Computed values

ScGa2AlN4 in P3m1, -3% biaxial strain in the (0001) plane by PBEsol → energy relative to the unstrained cell 25.54 meV/atom, mean in-plane stress, positive in tension -11.70 GPa
In2Al2SbAs3 in P-4m2, -1.5% uniaxial strain along [001] by vdW-DF3-opt2 → energy relative to the unstrained cell 0.968 meV/atom, uniaxial stress, positive in tension -0.713 GPa
HfZrSi2O8 in I-4, +1.2% biaxial strain in the (001) plane by r2SCAN → energy relative to the unstrained cell 4.422 meV/atom, mean in-plane stress, positive in tension 5.945 GPa
BeO in P42/mnm, +2% biaxial strain in the (110) plane, other dimensions held by PBEsol → energy relative to the unstrained cell 8.505 meV/atom, mean in-plane stress, positive in tension 9.888 GPa
two-layer pseudowollastonite (CaSiO3), -1% biaxial strain in the (001) plane by MACE-MPA-0 (machine-learned potential) → energy relative to the unstrained cell 0.919 meV/atom, mean in-plane stress, positive in tension -1.086 GPa
Ba2RuZnO6 in Fm-3m, -2% uniaxial strain along [111] by CHGNet 0.3.0 (machine-learned potential) (remark: not the ground state) → energy relative to the unstrained cell 2.285 meV/atom, uniaxial stress, positive in tension -2.886 GPa
TlHfS2Cl in P2_1/m, +1.5% uniaxial strain along [010] by PBEsol → energy relative to the unstrained cell 1.410 meV/atom, uniaxial stress, positive in tension 1.181 GPa
NaMg2AlS4 in I-42m, -2.4% biaxial strain in the (100) plane by r2SCAN+D3(BJ) → energy relative to the unstrained cell 5.665 meV/atom, mean in-plane stress, positive in tension -1.746 GPa
half-Heusler TiPtGe in F-43m, +0.8% biaxial strain in the (001) plane by r2SCAN → energy relative to the unstrained cell 1.289 meV/atom, mean in-plane stress, positive in tension 1.573 GPa
CaF2 in Fm-3m, -0.75% uniaxial strain along [110] by PET-OMat-S (machine-learned potential) → energy relative to the unstrained cell 0.226 meV/atom, uniaxial stress, positive in tension -0.691 GPa
BN in Fmm2, +4.5% shear strain between [001] and [100] by LDA → energy relative to the unstrained cell 19.31 meV/atom, shear stress 15.68 GPa
Zn2AlBiO6 in R3, -3% biaxial strain in the (11-20) plane by PET-OMat-S (machine-learned potential) → energy relative to the unstrained cell 16.06 meV/atom, mean in-plane stress, positive in tension -7.949 GPa
InGaSTe2 in Cc, -1% biaxial strain in the (001) plane by r2SCAN → energy relative to the unstrained cell 1.109 meV/atom, mean in-plane stress, positive in tension -0.577 GPa
cubic perovskite SrSiO3, -2.4% uniaxial strain along [110], other dimensions held by PBEsol → energy relative to the unstrained cell 9.248 meV/atom, uniaxial stress, positive in tension -12.44 GPa
MnTiF6 in Fm-3m, -1% uniaxial strain along [111] by MACE-MPA-0 (machine-learned potential) → energy relative to the unstrained cell 0.191 meV/atom, uniaxial stress, positive in tension -0.376 GPa
Mg2CdZnO4 in P4mm, -4.5% biaxial strain in the (001) plane, other dimensions held by MACE-MPA-0+D3(BJ) (machine-learned potential) → energy relative to the unstrained cell 58.38 meV/atom, mean in-plane stress, positive in tension -21.74 GPa
Si5C3 in R3m, +2% uniaxial strain along [0001] by Tersoff (force field) → energy relative to the unstrained cell 5.474 meV/atom, uniaxial stress, positive in tension 7.199 GPa
ordered CaS0.5Se0.5 in R-3m, +0.75% uniaxial strain along [0001] by PBEsol → energy relative to the unstrained cell 0.314 meV/atom, uniaxial stress, positive in tension 0.586 GPa
ZrSi2C3 in Imm2, -2.4% biaxial strain in the (100) plane by PBEsol → energy relative to the unstrained cell 20.31 meV/atom, mean in-plane stress, positive in tension -11.43 GPa
stannite-type Cu2HgSiTe4, +3% biaxial strain in the (110) plane, other dimensions held by r2SCAN → energy relative to the unstrained cell 18.24 meV/atom, mean in-plane stress, positive in tension 3.239 GPa
Be3ZnSe4 in P-43m, +1% biaxial strain in the (110) plane by GFN1-xTB (tight binding) → energy relative to the unstrained cell 1.959 meV/atom, mean in-plane stress, positive in tension 1.650 GPa
Th2N2Se in P-3m1, -2% uniaxial strain along [1-100] by PBEsol+SOC → energy relative to the unstrained cell 3.560 meV/atom, uniaxial stress, positive in tension -2.843 GPa
BaSr2CaSe4 in P2/m, -2% uniaxial strain along [100] by PBEsol → energy relative to the unstrained cell 2.228 meV/atom, uniaxial stress, positive in tension -1.174 GPa
Hg2GeTe4 in I-4, +3.38% shear strain between [001] and [100] by PBEsol → energy relative to the unstrained cell 2.089 meV/atom, shear stress 0.626 GPa
chalcopyrite ZnGeP2, -1.5% biaxial strain in the (001) plane by PET-OMat-S+D3(BJ) (machine-learned potential) → energy relative to the unstrained cell 3.695 meV/atom, mean in-plane stress, positive in tension -2.034 GPa
Ba2ZrPbO6 in Fm-3m, +0.5% uniaxial strain along [111] by vdW-DF-C09 → energy relative to the unstrained cell 0.219 meV/atom, uniaxial stress, positive in tension 0.910 GPa
ZrCoAs in F-43m, -1.2% biaxial strain in the (001) plane by r2SCAN-L → energy relative to the unstrained cell 5.080 meV/atom, mean in-plane stress, positive in tension -3.860 GPa
ZnIn2SnN4 in I-4, +2.25% shear strain between [100] and [001] by r2SCAN+rVV10 → energy relative to the unstrained cell 2.089 meV/atom, shear stress 2.066 GPa
NbAsP in C2/m, +3.6% shear strain between [001] and [010] by HSE06 → energy relative to the unstrained cell 8.040 meV/atom, shear stress 4.238 GPa
Mg2GaPN4 in Pmn2_1, +1.6% biaxial strain in the (001) plane, other dimensions held by r2SCAN → energy relative to the unstrained cell 7.068 meV/atom, mean in-plane stress, positive in tension 6.208 GPa
InGaZnO4 in R3m, +2% biaxial strain in the (0001) plane, other dimensions held by PBEsol → energy relative to the unstrained cell 10.15 meV/atom, mean in-plane stress, positive in tension 6.998 GPa
RbLiGa2S4 in I-4, +3% biaxial strain in the (100) plane, other dimensions held by PET-OMAD-S (machine-learned potential) → energy relative to the unstrained cell 8.807 meV/atom, mean in-plane stress, positive in tension 1.886 GPa